Calculated properties

When B2 HfRu is calculated with PBEsol + spin-orbit coupling, the critical temperature T_c (Coulomb pseudopotential μ* = 0.10) is 0.00 K and the critical temperature T_c (Coulomb pseudopotential μ* = 0.16) is 0.00 K. When MgPd₇As₂ [I4/mmm] is calculated with r²SCAN, the critical temperature T_c (Coulomb pseudopotential μ* = 0.10) is 0.00 K and the critical temperature T_c (Coulomb pseudopotential μ* = 0.16) is 0.00 K. We ran r²SCAN on LiRhIn₂ [Fm3̄m] and found that its critical temperature T_c (Coulomb pseudopotential μ* = 0.10) is 0.33 K and its critical temperature T_c (Coulomb pseudopotential μ* = 0.16) is 0.00 K. When Heusler ScCu₂Ga is calculated with r²SCAN, the critical temperature T_c (Coulomb pseudopotential μ* = 0.10) is 0.25 K and the critical temperature T_c (Coulomb pseudopotential μ* = 0.16) is 0.00 K. We ran r²SCAN on Co3Al3Si4 [Im-3m] and found that its critical temperature T_c (Coulomb pseudopotential μ* = 0.10) is 0.14 K and its critical temperature T_c (Coulomb pseudopotential μ* = 0.16) is 0.00 K. When Ba₄RhAuZn₂ [P6̄m2] is calculated with r²SCAN, the critical temperature T_c (Coulomb pseudopotential μ* = 0.10) is 0.00 K and the critical temperature T_c (Coulomb pseudopotential μ* = 0.16) is 0.00 K. We ran r²SCAN on TaW3 [P4/mmm] and found that its critical temperature T_c (Coulomb pseudopotential μ* = 0.10) is 0.00 K and its critical temperature T_c (Coulomb pseudopotential μ* = 0.16) is 0.00 K. When Y₂CuAuAl₆ [P4mm] is calculated with PBEsol + spin-orbit coupling, the critical temperature T_c (Coulomb pseudopotential μ* = 0.10) is 0.00 K and the critical temperature T_c (Coulomb pseudopotential μ* = 0.16) is 0.00 K. When LaMgPt₄ [F4̄3m] is calculated with r²SCAN, the critical temperature T_c (Coulomb pseudopotential μ* = 0.10) is 1.0 K and the critical temperature T_c (Coulomb pseudopotential μ* = 0.16) is 0.37 K. We ran PBEsol + spin-orbit coupling on TaMo₃ [Immm] and found that its critical temperature T_c (Coulomb pseudopotential μ* = 0.10) is 0.00 K and its critical temperature T_c (Coulomb pseudopotential μ* = 0.16) is 0.00 K. We ran r²SCAN on ZrAuGa [P6̄m2] and found that its critical temperature T_c (Coulomb pseudopotential μ* = 0.10) is 0.12 K and its critical temperature T_c (Coulomb pseudopotential μ* = 0.16) is 0.00 K. We ran r²SCAN on Ti₂InN [P6₃/mmc] and found that its critical temperature T_c (Coulomb pseudopotential μ* = 0.10) is 2.0 K and its critical temperature T_c (Coulomb pseudopotential μ* = 0.16) is 0.41 K. We ran r²SCAN on La₂Ni₄GeP₃ [P4̄m2] and found that its critical temperature T_c (Coulomb pseudopotential μ* = 0.10) is 3.6 K and its critical temperature T_c (Coulomb pseudopotential μ* = 0.16) is 1.6 K. We ran PBEsol + spin-orbit coupling on YAgSb₂ [P4/nmm] and found that its critical temperature T_c (Coulomb pseudopotential μ* = 0.10) is 0.12 K and its critical temperature T_c (Coulomb pseudopotential μ* = 0.16) is 0.00 K. We ran r²SCAN on V-phase Sc₂AlSi₂ and found that its critical temperature T_c (Coulomb pseudopotential μ* = 0.10) is 0.00 K and its critical temperature T_c (Coulomb pseudopotential μ* = 0.16) is 0.00 K. We ran PBEsol + spin-orbit coupling on Au₂InGa₂ [P6₃/mmc] and found that its critical temperature T_c (Coulomb pseudopotential μ* = 0.10) is 0.77 K and its critical temperature T_c (Coulomb pseudopotential μ* = 0.16) is 0.18 K.